Calculated properties

r²SCAN+rVV10 predicts that the reaction Ru(EtCp)* + H2 → RuH* + EtCpH on AlN(0001), with NH2 on three in four of the top Al atoms and NH3 on the rest, carrying the product of N-H* + Ru(EtCp)2 → N-Ru(EtCp)* + EtCpH (surface cell area 1.00 nm²) (remark: the polar slab has an unscreened field; the precursor's own reaction is doubtful; the reference surface relaxed to a lower form) has a Bader charge of the reacting Ru atom at the transition state of 0.91 e.

r²SCAN+rVV10 predicts that the reaction AlH3(NMe3) → AlH2(NMe3)* + H* (AlH3(NMe3) = trihydrido(trimethylamine)aluminium) at a full inhibitor layer of aniline (bound by aniline → C6H6N* + ½ H2; 1.9 per nm²), less one molecule per cell, on clean Ru(0001) (surface cell area 1.57 nm²) has a Bader charge of the reacting Ru atom at the transition state of -0.49 e, a Bader charge of the reacting Al atom at the transition state of 2.20 e and a Bader charge of the reacting H atom at the transition state of -0.27 e.